Calculated properties

When TaVCSi (R3m) (at 5 GPa) is calculated with SCAN, the N(E) within ~0.2 eV of E_F is 0.878 states/eV per atom and the Fermi-surface average of v_F is 3.531 10⁵ m/s.
We ran DFT (PBE) on rock salt sodium bromide (Fm-3m) (+2.4% equibiaxial strain in (001), other strain components zero) and found that its strain energy E_s is 3.308 meV atom⁻¹ and its mean in-plane stress (negative in compression) is 1.009 GPa.